DFT results

| crystal | symmetry | functional | remark | E_mix (ref. ZnHgTe₂ and CdHgTe₂, both Cm) [meV per atom] |
|---|---|---|---|---|
| monoclinic Hg₃CdZn₂Te₆ | Cm | HSEsol | doubtful: it includes the strain energy of another functional's geometry | 6.004 |